First-principles data

harmonic transition-state theory on r2SCAN+rVV10//rev-vdW-DF2 gives the reaction Rh(acac)3* → Rh(acac)2* + acac* on Rh(111) precovered with 3.8 NH per nm² (1.57 nm² cell, acac: acetylacetonate) (remark: the same calculation in rev-vdW-DF2 missed its lab check on clean surfaces' barriers; the energy of spin polarization is rev-vdW-DF2's; any barrier to entering the layer is left out; only an estimate, as no saddle converged; the slab's lower magnetic state isn't used; may be too fast, as any rise to the separated fragments isn't counted) a log10(s$_{r}$) at 300 °C, with s$_{r}$ the reactive sticking coefficient without blocking by the layer of -2.3.